First-principles data

Compound  Theory  Result
substitutional B on Si site 12 (4 Ti and 3 Si neighbors) in the film of the amorphous Ti$_{0.33}$Si$_{0.67}$/Si contact (sample 3)  r²SCAN (VASP, relaxed)  segregation energy from the bulk -1.92 eV; shift of the electron barrier -0.136 eV; volume added by the dopant 2.53 Å³
a-Ti$_{0.33}$Si$_{0.67}$/Si (contact sample 2, dopant: Al_Si, plane 2, site 1, NN: 4 Si)  r²SCAN (VASP, relaxed)  segregation energy from the bulk -0.322 eV; shift of the electron barrier 0.173 eV; volume added by the dopant 2.25 Å³
Al_Ge at the a-Ti$_{0.50}$(Si,Ge)0.50/Si$_{0.5}$Ge$_{0.5}$ contact (plane 4, site 3, 3 Ge + 1 Si neighbours, sample 3)  r²SCAN (VASP, relaxed)  segregation energy from the bulk -0.0996 eV; shift of the electron barrier 0.562 eV; volume added by the dopant -4.57 Å³
As for Si in plane 5 (site 7, with 4 Si as neighbours) at a contact of amorphous Ti0.50Si0.50 on Si, wide sample 1  HSE06 with spin–orbit coupling  segregation energy from the bulk -0.34 eV; shift of the electron barrier -0.421 eV
In for Si in plane 2 (site 2, with 4 Si as neighbours) at a contact of amorphous Ti0.50Si0.50 on Si, sample 19  PET-MAD (a learned potential, unrelaxed)  segregation energy from the bulk -0.611 eV
Sb dopant occupying Si site 1 in layer 2 of an amorphous Ti$_{0.50}$(Si,Ge)0.50 contact to Si$_{0.5}$Ge$_{0.5}$ (3 Ge and 1 Si nearest neighbors, sample 11)  r²SCAN (VASP, relaxed, spin orbit: False)  segregation energy from the bulk -0.772 eV; shift of the electron barrier -0.710 eV; volume added by the dopant 7.18 Å³
sample 9 of the a-Ti$_{0.50}$(Si,Ge)0.50/Si$_{0.5}$Ge$_{0.5}$ contact stack with Ga in place of Si in the amorphous layer (site 3, coordination shell of 6 Ti, 1 Ge and 1 Si)  r²SCAN (VASP, relaxed)  segregation energy from the bulk -0.416 eV; shift of the electron barrier -0.00487 eV; volume added by the dopant -1.20 Å³
substitutional In on Si site 2 (3 Co and 4 Si neighbors) in layer 1 of the a-Co$_{0.50}$Si$_{0.50}$/Si interface (sample 1)  PET-MAD (a learned potential, unrelaxed)  segregation energy from the bulk 0.386 eV
Ga for Si in plane 4 (site 1, with 4 Si as neighbours) at a contact of amorphous Ti0.50Si0.50 on Si, sample 6  r²SCAN (VASP, relaxed, k points: 4)  segregation energy from the bulk -0.395 eV; shift of the electron barrier 0.654 eV; volume added by the dopant 2.25 Å³
substitutional In on Si site 1 (1 Hf and 4 Si neighbors) in layer 2 of the a-Hf$_{0.50}$Si$_{0.50}$/Si interface (sample 3)  r²SCAN (VASP, relaxed)  segregation energy from the bulk -1.25 eV; shift of the electron barrier 0.170 eV; volume added by the dopant 5.91 Å³
a-Ni$_{0.50}$Si$_{0.50}$/Si (contact sample 1, dopant: C_Si, plane 3, site 1, NN: 4 Si)  r²SCAN (VASP, relaxed)  segregation energy from the bulk -0.0538 eV; shift of the electron barrier -0.012 eV; volume added by the dopant -13.8 Å³
amorphous Ti$_{0.50}$(Si,Ge)0.50 contact to Si$_{0.5}$Ge$_{0.5}$ with Ge replaced by C at film site 5 (neighbouring atoms 4 Ti, 1 Ge and 1 Si, sample 5)  r²SCAN (VASP, relaxed)  segregation energy from the bulk -0.934 eV; shift of the electron barrier 0.0139 eV; volume added by the dopant -1.85 Å³
substitutional P on the Si site (site 5, 8 Ti and 1 Ge neighbors) in the amorphous Ti$_{0.62}$(Si,Ge)0.38 contact film on Si$_{0.5}$Ge$_{0.5}$ (sample 1)  PET-MAD (a learned potential, unrelaxed)  segregation energy from the bulk -1.09 eV
In for Si in plane 1 (site 2, with 1 Ti, 2 Ge and 2 Si as neighbours) at a contact of amorphous Ti0.33(Si,Ge)0.67 on Si0.5Ge0.5, sample 2  HSE06 with spin–orbit coupling  segregation energy from the bulk -0.81 eV; shift of the electron barrier -0.00579 eV
amorphous Ti$_{0.50}$(Si,Ge)0.50 contact to Si$_{0.5}$Ge$_{0.5}$ with Ge replaced by Se at film site 2 (neighbouring atoms 2 Ti, 2 Ge and 2 Si, sample 20)  PET-MAD (a learned potential, unrelaxed)  segregation energy from the bulk -1.56 eV
substitutional S on Si site 20, coordinated by 6 Ti and 2 Si, on the film side of the interface between Si and amorphous Ti$_{0.50}$Si$_{0.50}$ (wide sample 7)  PET-MAD (a learned potential, unrelaxed)  segregation energy from the bulk -1.35 eV
substitutional Sn on Si site 3 (1 Hf and 4 Si neighbors) in layer 1 of the a-Hf$_{0.50}$Si$_{0.50}$/Si interface (sample 4)  PET-MAD (a learned potential, unrelaxed)  segregation energy from the bulk -0.429 eV
boron dopant replacing silicon at site 2 of plane 1, next to 2 Ti, 2 Ge and 2 Si atoms, at the interface between Si$_{0.5}$Ge$_{0.5}$ and amorphous Ti$_{0.33}$(Si,Ge)0.67 (sample 4)  r²SCAN (VASP, relaxed)  segregation energy from the bulk -0.24 eV; shift of the electron barrier 0.130 eV; volume added by the dopant -8.47 Å³
S_Ge at the a-Ti$_{0.50}$(Si,Ge)0.50/Si$_{0.5}$Ge$_{0.5}$ contact (plane 1, site 4, 2 Ge + 2 Si neighbours, sample 12)  PET-MAD (a learned potential, unrelaxed)  segregation energy from the bulk -0.868 eV
As for Si in the film (site 6, with 5 Ti, 1 Ge and 1 Si as neighbours) at a contact of amorphous Ti0.50(Si,Ge)0.50 on Si0.5Ge0.5, wide sample 5  PET-MAD (a learned potential, unrelaxed)  segregation energy from the bulk -0.662 eV
Sb for Si in plane 3 (site 1, with 4 Si as neighbours) at a contact of amorphous Ni0.50Si0.50 on Si, sample 3  PET-MAD (a learned potential, unrelaxed)  segregation energy from the bulk -0.032 eV
substitutional Se on Si site 6 (5 Ti and 1 Si neighbors) in the film of the amorphous Ti$_{0.50}$Si$_{0.50}$/Si contact (sample 10)  r²SCAN (VASP, relaxed)  segregation energy from the bulk -1.69 eV; shift of the electron barrier 0.0314 eV; volume added by the dopant -0.231 Å³
a-Ti$_{0.50}$Si$_{0.50}$/Si (contact sample 14, dopant: Sb_Si, plane 3, site 4, NN: 4 Si)  HSE06 with spin–orbit coupling  segregation energy from the bulk -0.753 eV; shift of the electron barrier -0.114 eV
P for Si in the film (site 4, with 5 Ti and 3 Si as neighbours) at a contact of amorphous Ti0.50Si0.50 on Si, sample 14  r²SCAN (VASP, relaxed)  segregation energy from the bulk -0.877 eV; shift of the electron barrier 0.0223 eV; volume added by the dopant -0.194 Å³